Calculations on gaseous CCl3O (name: trichloromethoxy radical) with ωB97X-D3(BJ) yield a lowest Hirshfeld (stockholder) charge at any one chlorine centre of -0.02 e, a most positive stockholder (Hirshfeld) charge of any Cl atom of 0.04 e, a charge on the C atom from Hirshfeld population analysis (HPA) of 0.08 e, a charge on the O atom from Hirshfeld population analysis (HPA) of -0.09 e, a lowest Hirshfeld spin population (N$_{α}$ − N$_{β}$) on one Cl atom of 0.02 and a maximum Hirshfeld spin population on a single Cl atom of 0.19.